Simulation summary

formula & space group & system & experiment & method & remark & result \\
\hline
monoclinic CaZn$_{2}$PCl$_{3}$ & Pm & at the lattice parameters of CaZn$_{2}$PBr$_{3}$ & - & evGW0@r2SCAN & - & calculated lowest direct band-gap energy E$_{dir}$ 4.120 eV \\
Mg2SiO4 & Cmc21 & at 5 GPa & Mg2SiO4 (forsterite, Pnma) at ambient pressure: optical gap = 7.5 eV (single crystal, onset of absorption, possibly excitonic, band gap may be higher, optical transmission) & RS-DDH & - & calculated lowest direct band-gap energy E$_{dir}$ 8.515 eV \\
orthorhombic K$_{2}$PdS$_{2}$ & Immm & - & - & HSE06 hybrid DFT & - & calculated lowest direct band-gap energy E$_{dir}$ 2.859 eV \\
orthorhombic InAl$_{2}$PAs$_{2}$ & Imm2 & at 4 GPa & - & TPSSh & - & calculated lowest direct band-gap energy E$_{dir}$ 2.376 eV \\
InGa5Sb6 & P3m1 & -3% biaxial strain in the (10-10) plane, other dimensions held & - & HSE06 hybrid DFT & - & calculated lowest direct band-gap energy E$_{dir}$ 0.268 eV \\
monoclinic Cu$_{2}$ZnGeSe$_{3}$Te & Cm & - & - & HSE06 hybrid DFT & doubtful & calculated lowest direct band-gap energy E$_{dir}$ 0.698 eV \\
Sr2Ca2Zn2P2BiSb & Cm & - & - & CAM-B3LYP+SOC & - & calculated lowest direct band-gap energy E$_{dir}$ 2.858 eV \\
monoclinic Li$_{2}$Mg$_{2}$TlGaO$_{6}$ & C2 & ε$_{biax}$ = +1.5% in the (001) plane & - & HSE06 hybrid DFT & - & calculated lowest direct band-gap energy E$_{dir}$ 3.417 eV \\
tetragonal RbSrBi & P4/nmm & - & - & rSCAN & - & calculated lowest direct band-gap energy E$_{dir}$ 1.087 eV \\
orthorhombic HgBe$_{3}$S$_{2}$Se$_{2}$ & Pmm2 & ε$_{biax}$ = +0.8% in the (001) plane & - & HSE06 hybrid DFT & - & calculated lowest direct band-gap energy E$_{dir}$ 2.445 eV \\
Sr2Sc2O2S3 & C2/m & - & - & TASK & - & calculated lowest direct band-gap energy E$_{dir}$ 3.113 eV \\
CsKH2S2 & Pm & -2% biaxial strain in the (100) plane & - & GW (G0W0 from HSE06) & - & calculated lowest direct band-gap energy E$_{dir}$ 5.801 eV \\
CsZn4P2As & P4/mmm, #123 & - & - & r2SCAN meta-GGA & - & calculated lowest direct band-gap energy E$_{dir}$ 0.467 eV \\
orthorhombic Ge$_{2}$N$_{2}$O & Imm2 & - & - & HLE17 & - & calculated lowest direct band-gap energy E$_{dir}$ 3.447 eV \\
Sr2HfTe4 & Pbam & - & - & HSE06 hybrid DFT & - & calculated lowest direct band-gap energy E$_{dir}$ 1.068 eV \\
trigonal HgCd$_{3}$STe$_{3}$ & P3m1 & - & - & HSE06 hybrid DFT & - & calculated lowest direct band-gap energy E$_{dir}$ 0.640 eV; hole conductivity effective mass (directional harmonic mean) 0.188 mₑ \\